Simulation summary

GGA-PBE predicts that La3AlO6 (P3m1) has a volume of 14.9 Å³/atom.
GGA-PBEsol gives ordered Ni2Hf0.5Zr0.5Si2 (Cmmm) (-0.5% uniaxial strain along [010]) a density of states within about 0.2 eV of the Fermi level of 0.522 states/eV per atom, an energy relative to the unstrained cell of 0.173 meV/atom and a uniaxial stress, positive in tension of -0.867 GPa.
PW91 gives MgPdF4 (Cmmm) (+2% biaxial strain in the (010) plane, other dimensions held) a calculated band gap of 0.00 eV.
GGA-PBEsol gives HfTaNbN3 (P21/m) a lattice constant a of 5.509 Å, a lattice constant b of 3.091 Å, a lattice constant c of 7.622 Å, a density of 12.65 g/cm³, a mean distance to the nearest neighbour of 2.173 Å and a β of the conventional cell of 90.23 °.
MACE-MPA-0 (machine-learned potential) predicts that Hf2IrNi (P4/mmm) has an energy of formation of -0.68 eV/atom.
SevenNet-0 (machine-learned potential) gives Ca3In2Sb4 (Pnnm) an energy of formation of -0.69 eV/atom.
GLLB-SC gives Li2W2O7 (P-1) (+2% biaxial strain in the (001) plane, other dimensions held) (remark: doubtful) a hole mass (harmonic mean over directions) of 5.643 m_e.
rev-vdW-DF2 predicts that ordered Mo0.25W0.75Te2 (Imm2) (-0.75% uniaxial strain along [001]) has a lattice constant a of 3.541 Å, a lattice constant b of 28.23 Å, a lattice constant c of 6.078 Å, a density of 9.119 g/cm³, a mean distance to the nearest neighbour of 2.730 Å and a shortest distance from Te to its first shell of neighbours of 2.728 Å.
PBE+D3(BJ) gives CuSnO2 (P4mm) (-3% uniaxial strain along [100], other dimensions held) (remark: doubtful) an energy relative to the unstrained cell of 7.974 meV/atom.
r²SCAN predicts that ordered Sc0.75Al0.25N (P-43m) (-1.5% uniaxial strain along [110]) has a density of 3.380 g/cm³, a mean distance to the nearest neighbour of 1.997 Å, a shortest distance from Sc to its first shell of neighbours of 2.091 Å, a longest distance from Sc to its first shell of neighbours of 2.105 Å and a mean transverse strain of 0.497 %.
LDA predicts that bcc indium has a density of states within about 0.2 eV of the Fermi level of 0.458 states/eV per atom, a mean Fermi velocity of 15.19 10⁵ m/s, an elastic constant C11 of 46.60 GPa, an elastic constant C12 of 50.92 GPa and an elastic constant C44 of 10.32 GPa.
LAK predicts that Si2C3 (I-4m2) (-1.2% uniaxial strain along [001]) has an energy relative to the unstrained cell of 2.049 meV/atom and a uniaxial stress, positive in tension of -5.499 GPa.
HSE06@PBE predicts that Mg2CdCaSe4 (Cm) (+2% biaxial strain in the (001) plane) has a calculated band gap of 2.66 eV.
GGA-PBEsol gives ZrTa2 (I4/mmm) a lowest optical phonon at the zone centre (negative if imaginary) of 138.9 cm⁻¹.
PW91 predicts that Zn3CTe (Pmmm) (at 16 GPa) has a density of states within about 0.2 eV of the Fermi level of 0.194 states/eV per atom.
r²SCAN predicts that Hf2RuNi (P4/mmm) (+2% biaxial strain in the (001) plane, other dimensions held) has a calculated band gap of 0.00 eV.
rev-vdW-DF2 gives GeSb2SeTe3 (R3m) (+1.6% biaxial strain in the (0001) plane) a strain normal to the (0001) plane of -1.812 %.
LDA predicts that AuInSn (Cm) has a density of states within about 0.2 eV of the Fermi level of 0.325 states/eV per atom.
PET-MAD-S 1.6 (machine-learned potential) gives NbB2 (niobium diboride) (P63/mmc) (at 8 GPa) a volume of 9.5 Å³/atom.
PET-OMat-S (machine-learned potential) predicts that VCr5Co4 (P4/mmm) has a volume of 11.7 Å³/atom.
SevenNet-l3i5 (machine-learned potential) predicts that PdCoGeSi (P4mm) (remark: doubtful: it relaxed to a cell whose proportions differ from the given one's by over 8%) has a lowest optical phonon at the zone centre (negative if imaginary) of 86.01 cm⁻¹.
GGA-PBE gives Pb2HfSnO6 (R3m) a mean electron mass of 0.36 m_e.
r²SCAN predicts that HfNi2 (Fd-3m) (on the lattice of HfZn2) has a lowest optical phonon at the zone centre (negative if imaginary) of -29.69 cm⁻¹.
PBEsol+D3(BJ) gives ZnSnN2 (zinc tin nitride) (P-6m2) (on the lattice of ZnGeN2) a density of states within about 0.2 eV of the Fermi level of 0.203 states/eV per atom.
GGA-PBE predicts that HgZn2O3 (P3m1) has a density of 7.448 g/cm³, a mean distance to the nearest neighbour of 2.025 Å, a lattice constant a of 3.352 Å, a lattice constant c of 8.692 Å and a mean distance from the Hg site to its 4 nearest neighbours of 2.276 Å.
GGA-PBEsol predicts that NdPd2Si2 (I4/mmm) (+2.4% biaxial strain in the (001) plane) has a strain normal to the (001) plane of -2.861 %.
GGA-PBE predicts that W2Co2CS (Pmn21) has a volume of 11.6 Å³/atom.
GGA-PBEsol predicts that ordered Hf0.5Zr0.5O2 (Pban) has an energy relative to the P-4m2 order of -0.770 meV/atom.
PET-OMAD-S (machine-learned potential) predicts that ordered Ga0.2Sc0.8N (R-3m) has a lowest optical phonon at the zone centre (negative if imaginary) of 97.34 cm⁻¹.
r²SCAN gives orthorhombic tridymite (silicon dioxide) (C2221) (remark: doubtful) a hole mass (harmonic mean over directions) of 2.701 m_e.
GGA-PBE gives a sheet of Bi2Te2Se (+1% biaxial strain in its plane) (remark: doubtful) an electron affinity of 5.03 eV.
LDA predicts that a free-standing 2D crystal of InGa2Sb3Te9 (remark: doubtful) has a work function of 5.17 eV.